DFT results

According to r²SCAN+rVV10, ullmannite-type NiSbSe has a mass density of 7.69 g/cm^3, a formation energy with respect to competing phases of -28 meV per atom, a cohesive energy of the solid of 3.80 eV per atom and a DOS(EF) of 0.45 per eV per atom.
According to r2SCAN, KZnSO4Br (#85) has a mass density of 3.38 g/cm^3, a formation energy with respect to competing phases of 19 meV per atom and a cohesive energy of the solid of 3.92 eV per atom.
According to rev-vdW-DF2, germanous chloride (#91) has a mass density of 2.86 g/cm^3.
According to optB86b-vdW, InMgS2Br (#166) has a mass density of 4.13 g/cm^3 and a formation energy with respect to competing phases of 31 meV per atom.
According to r2SCAN, La2W3O12 (C2/c) has a mass density of 6.56 g/cm^3, a formation energy with respect to competing phases of -4 meV per atom and a cohesive energy of the solid of 6.74 eV per atom. In the lab, it shows a density of 6570 kg/m³.
According to r2SCAN, BaTiSiO5 (Cc) has a mass density of 4.67 g/cm^3 and a cohesive energy of the solid of 6.43 eV per atom.
At the r2SCAN level, ZnIn2SeS3 (P21/m) shows a mass density of 4.60 g/cm^3 and a cohesive energy of the solid of 3.32 eV per atom.
At the r2SCAN level, G-La2Si2O7 (P21/c) shows a mass density of 4.69 g/cm^3, a formation energy with respect to competing phases of 5 meV per atom and a cohesive energy of the solid of 6.86 eV per atom. Measurements on it find a density of 4.61 g/cm³ (type G (pseudo-orthorhombic, P21/n), powder, 293 K, pycnometer).
At the r2SCAN level, In2PdMg2 (#123) shows a mass density of 6.24 g/cm^3, a formation energy with respect to competing phases of 34 meV per atom, a cohesive energy of the solid of 2.82 eV per atom and a DOS(EF) of 0.29 per eV per atom.
At the r²SCAN+rVV10 level, KF2 (C2/m) shows a mass density of 2.74 g/cm^3 and a cohesive energy of the solid of 2.93 eV per atom.
According to r2SCAN, RhTi2B2 (#65) has a mass density of 6.65 g/cm^3, a formation energy with respect to competing phases of 19 meV per atom, a cohesive energy of the solid of 6.41 eV per atom and a DOS(EF) of 0.47 per eV per atom.
At the r2SCAN level, LuPt (Pm-3m) shows a mass density of 15.57 g/cm^3, a formation energy with respect to competing phases of 46 meV per atom, a cohesive energy of the solid of 6.34 eV per atom and a DOS(EF) of 0.48 per eV per atom.
At the r²SCAN+rVV10 level, CsZnPS4 (I-4) shows a mass density of 3.17 g/cm^3 and a cohesive energy of the solid of 3.49 eV per atom.
At the r²SCAN+rVV10 level, InMgCl3 (#62) shows a mass density of 3.37 g/cm^3, a formation energy with respect to competing phases of -2 meV per atom and a cohesive energy of the solid of 3.42 eV per atom.
At the r2SCAN level, AlNi2Li (#225) shows a mass density of 5.64 g/cm^3, a formation energy with respect to competing phases of 20 meV per atom, a cohesive energy of the solid of 3.98 eV per atom and a DOS(EF) of 0.34 per eV per atom.
According to r2SCAN, Rb6Te2O3F2 (#8) has a mass density of 4.06 g/cm^3, a formation energy with respect to competing phases of 10 meV per atom and a cohesive energy of the solid of 3.40 eV per atom.